DFT results

## Mg3TiRh4 (R-3m)
r2SCAN results
worst-axis ρ_0λ: 12.6 ×10⁻¹⁶ Ω m²

## ordered CaAuIn1.5Al0.5 (Cm, #8)
r2SCAN results
worst-axis ρ_0λ: 28.1 ×10⁻¹⁶ Ω m²

## Ba4Pd5As5 (Cmcm)
r2SCAN results
worst-axis ρ_0λ: 59.8 ×10⁻¹⁶ Ω m²

## AgPd2Ca2 (Immm, #71)
r2SCAN results
worst-axis ρ_0λ: 22.2 ×10⁻¹⁶ Ω m²

## Sn4Ni (Ccce, #68)
r2SCAN results
worst-axis ρ_0λ: 14.9 ×10⁻¹⁶ Ω m²

## ZnY6Se2S3 (C2/m, #12)
r2SCAN results
worst-axis ρ_0λ: 26.1 ×10⁻¹⁶ Ω m²

## Pd3Zr2Mg (P4/mmm, #123)
r2SCAN results
worst-axis ρ_0λ: 18.2 ×10⁻¹⁶ Ω m²

## Rh3Sr2Sb4 (Fmmm, #69)
r2SCAN results
worst-axis ρ_0λ: 59.2 ×10⁻¹⁶ Ω m²
current spin polarisation P: 36 %

## Cu4PdSr2Sb3 (P-4m2, #115)
r2SCAN results
worst-axis ρ_0λ: 71.7 ×10⁻¹⁶ Ω m²

## Mg3PdCu (Cmcm)
r2SCAN results
worst-axis ρ_0λ: 11.8 ×10⁻¹⁶ Ω m²

## Ru3ZrHf2 (P-3m1, #164)
r2SCAN results
worst-axis ρ_0λ: 25.4 ×10⁻¹⁶ Ω m²

## AlAg2Ba2 (C2/c, #15)
r2SCAN results
worst-axis ρ_0λ: 35.4 ×10⁻¹⁶ Ω m²

## Zn2Rh2Mg (C2/m, #12)
r2SCAN results
worst-axis ρ_0λ: 14.3 ×10⁻¹⁶ Ω m²

## CoAl2 (P-62m)
r2SCAN results
worst-axis ρ_0λ: 24.1 ×10⁻¹⁶ Ω m²

## La5Pt2Si2 (Cmce)
r2SCAN results
worst-axis ρ_0λ: 48.0 ×10⁻¹⁶ Ω m²
current spin polarisation P: -7 %

## ZnNi3 (Pmmn, #59)
r2SCAN results
worst-axis ρ_0λ: 10.4 ×10⁻¹⁶ Ω m²
current spin polarisation P: 63 %

## SnPd8Te2 (Cm, #8)
r2SCAN results
worst-axis ρ_0λ: 37.2 ×10⁻¹⁶ Ω m²

## In2Au2Pd3 (R-3m, #166)
r2SCAN results
worst-axis ρ_0λ: 13.4 ×10⁻¹⁶ Ω m²

## ZrMg2 (I4/mmm, #139)
r2SCAN results
worst-axis ρ_0λ: 106 ×10⁻¹⁶ Ω m²

## Ag3Pd4Sc (I4/mmm, #139)
r2SCAN results
worst-axis ρ_0λ: 20.7 ×10⁻¹⁶ Ω m²

## ErRuSi (Pnma)
r2SCAN results
worst-axis ρ_0λ: 29.3 ×10⁻¹⁶ Ω m²

## IrNi3 (Pmmn, #59)
r2SCAN results
worst-axis ρ_0λ: 12.8 ×10⁻¹⁶ Ω m²
current spin polarisation P: 55 %

## BiLa4Te2Se (P2/m, #10)
r²SCAN+rVV10 results
worst-axis ρ_0λ: 31.9 ×10⁻¹⁶ Ω m²

## ScZrCu (I4mm)
r2SCAN results
worst-axis ρ_0λ: 30.3 ×10⁻¹⁶ Ω m²
current spin polarisation P: 10 %

## Ga3InCa (Pmn2_1, #31)
r2SCAN results
worst-axis ρ_0λ: 35.8 ×10⁻¹⁶ Ω m²

## Hf2TiNi4As4 (Pm)
r2SCAN results
worst-axis ρ_0λ: 135 ×10⁻¹⁶ Ω m²

## Ti5MnS10 (P-3m1, #164)
r²SCAN+rVV10 results
worst-axis ρ_0λ: 660 ×10⁻¹⁶ Ω m²
current spin polarisation P: -65 %

## Ru2MnSc (P4/mmm, #123)
r2SCAN results
worst-axis ρ_0λ: 8.61 ×10⁻¹⁶ Ω m²
current spin polarisation P: -5 %

## ScHf2InN (P4/mmm)
r2SCAN results
worst-axis ρ_0λ: 15.5 ×10⁻¹⁶ Ω m²

## AuRhNiSc (Pmmm, #47)
r2SCAN results
worst-axis ρ_0λ: 13.4 ×10⁻¹⁶ Ω m²
current spin polarisation P: -10 %

## ordered BaPt3As0.5P0.5 (R-3m, #166)
r2SCAN results
worst-axis ρ_0λ: 41.8 ×10⁻¹⁶ Ω m²

## Mo2Nb (Fmmm, #69)
r2SCAN results
worst-axis ρ_0λ: 8.11 ×10⁻¹⁶ Ω m²